HfTi2Ru2NiGa2Al (Amm2) was studied in GGA-PBEsol, where its reflectivity R(λ = 589 nm) equals 57.29 %, its index of refraction n for 589 nm light equals 3.561, its k at 589 nm equals 3.542, its index of refraction n for 193 nm light equals 1.332 and its k at 193 nm equals 2.119.

Neutral Al on the Pt site in RuCo2PtAl4 (R-3m) (32-site supercell) was studied in r²SCAN, where its average DOS within approximately ±0.4 eV of the Fermi level equals 0.375 states/eV per atom.

Within r²SCAN, NbIr4Al5 (P4/mmm) is found to have an average DOS within approximately ±0.4 eV of the Fermi level of 0.261 states/eV per atom.

The (100) surface plane of In2GaTe3 (I4/mmm) (8.6 Å thick layer) was studied in r²SCAN, where its average DOS within approximately ±0.2 eV of the Fermi level equals 0.314 states/eV per atom.

Within HSE06, Ra2TeH2 (I4/mmm) is found to have a computed lowest direct bandgap of 2.566 eV.

Ti2MnTe6 (C2/m) was studied in HSE06, where its net magnetization equals 0.38 μB/atom.

Within r²SCAN+rVV10, Hf4CN3 (P4/mmm) is found to have an average DOS within approximately ±0.4 eV of the Fermi level of 0.256 states/eV per atom.

A Cr substitutional on Ge in Ga2GeO5 (Pnnm) (1-in-4 replacement) was studied in HSEsol, where its computed largest Eg near the Fermi energy equals 3.870 eV, its computed ε(lowest unoccupied) − ε(highest occupied) equals 3.870 eV, its net μ_spin per cell equals 2 μB and its maximum local spin moment equals 1.687 μB.

The (010) surface plane of Sc6Se5S (C2/m) (5.7 Å thick layer) was studied in SevenNet-l3i5 (machine-learned potential), where its surface energy γ equals 0.64 J/m².

The (100) surface plane of Hf2TiN (Immm) (11.3 Å thick layer) was studied in HSE12s, where its computed VBM–CBM gap equals 0.00 eV.

Nb5Mo (Cmmm) was studied in LDA, where its computed VBM–CBM gap equals 0.00 eV.

Within r²SCAN+D3(BJ), Hf2SnSe5Te (Cm) is found to have an atomic volume of 27.1 Å³/atom.